Calculated properties

[LAK on r²SCAN geometries] amorphous In-Zn oxide (In:Zn = 1:1), O atom (bonded to 1 In and 3 Zn; 3.49 Å from the defect) at an O vacancy (charge 0; the missing O was bonded to 2 In and 2 Zn; nearest metals In at 1.4 Å, Zn at 1.7 Å, In at 2.6 Å, Zn at 2.7 Å and Zn at 3.0 Å) (remark: such values missed their lab check; a learned potential made the glass; it may ionize in a larger cell): electric quadrupole coupling constant C_Q of the O-17 nucleus = -3.15 MHz
[LAK on r²SCAN geometries] non-crystalline Ga-Zn oxide of metal composition Ga:Zn = 1:2, O atom (bonded to 1 Ga and 2 Zn at 1.84 to 2.12 Å), defect-free, quenched sample 4 (remark: such values missed their lab check; a learned potential made the glass): electric quadrupole coupling constant C_Q of the O-17 nucleus = 3.04 MHz
[HSE06 on r²SCAN geometries] amorphous In-Ga-Zn oxide (In:Ga:Zn = 1:1:4), O atom (bonded to 2 In and 2 Zn; 3.23 Å from the defect) at an O vacancy (charge 0; the missing O was bonded to 2 In and 2 Zn; nearest metals In at 1.5 Å, Zn at 1.8 Å, Zn at 2.2 Å, Ga at 3.0 Å and In at 3.1 Å) (remark: such values missed their lab check; a learned potential made the glass): electric quadrupole coupling constant C_Q of the O-17 nucleus = -2.20 MHz
[DFT-r2SCAN] non-crystalline Ga-Zn oxide of metal composition Ga:Zn = 1:1, O atom (bonded to 2 Ga and 1 Zn; 2.62 Å from the defect) at interstitial H (charge -1; as a hydroxyl; nearest metals Zn at 2.5 Å, Zn at 2.6 Å, Zn at 3.0 Å, Ga at 3.0 Å and Zn at 3.2 Å) (remark: such values missed their lab check; a learned potential made the glass; metals trap two of the electrons): electric quadrupole coupling constant C_Q of the O-17 nucleus = 5.21 MHz, asymmetry parameter of the nuclear quadrupole interaction = 0.64